Computed values

Task: estimate the DFT (LDA) result for tantalum-site hafnium (3-fold site) in hexagonal perovskite Ba5Ta4O15 (1/4 substitution) (remark: doubtful: it includes the strain energy of another functional's geometry).
Answer: substitution energy 1.56 eV

Task: estimate the DFT-r2SCAN result for B2 CoGa (Pm-3m).
Answer: lattice constant a 2.844 Å
When CoGa (Pm-3m) is measured, a = 2.88 Å (CsCl type).

Q: What does Stillinger-Weber (force field) give for Cd3Se2Te (I-4m2)?
A: The elastic constant C44 is 30.70 GPa, the Poisson's ratio (Hill average) is 0.274, the longitudinal speed of sound in a polycrystal is 3.792 km/s, the transverse speed of sound in a polycrystal is 2.115 km/s and the elastic Debye temperature is 226.4 K.

Task: estimate the DFT-r2SCAN result for the (10-11) surface of RuIr2Co2 (R-3m) (9.1 Å film).
Answer: net magnetic moment 1.05 μB per atom

Q: What does HLE17 give for InSb3Se2Te4 (Pm, No. 6)?
A: The mean electron effective mass is 0.36 electron masses.

Task: estimate the DSH result for tellurium-site antimony (site 2 of 3) in Mg3Cd2ZnTe6 (P-4m2, No. 115) (1/24 substitution) (remark: doubtful).
Answer: computed widest gap near the Fermi level 1.461 eV, net spin moment of the cell 1 μB and largest spin moment on one atom 0.323 μB

Task: estimate the DFT-HSE06 result for the (001) surface of Ca3Ir2Zn3 (Cmcm) (22.2 Å film).
Answer: computed band gap 0.00 eV

Q: What does AM05 give for Sr5Cu2O8 (I4/mmm)?
A: The computed widest gap near the Fermi level is 0.383 eV and the computed gap between filled and empty levels is 0.383 eV.

Q: What does DFT-HSE06 give for a neutral germanium vacancy defect (8-fold site) in Zr5Ge4 (P63/mcm, No. 193) (36-site supercell, μ_Zr at the Zr-rich limit) (remark: doubtful: it includes the strain energy of another functional's geometry)?
A: The formation energy is -0.83 eV.

Q: What does DFT-r2SCAN give for the (11-20) surface of TiPt3Si6 (P3m1) (5.7 Å film)?
A: The density of states within about 0.2 eV of the Fermi level is 0.396 states/eV per atom.

Task: estimate the DFT-PBEsol result for copper-site palladium (14-fold site) in Ir3CoCu2Al6 (Pmm2, No. 25) (1/8 substitution).
Answer: substitution energy -1.33 eV

Q: What does DFT-r2SCAN give for the (001) surface of TlPO3 (P21/c) (12.1 Å film)?
A: The surface energy is 0.17 J/m².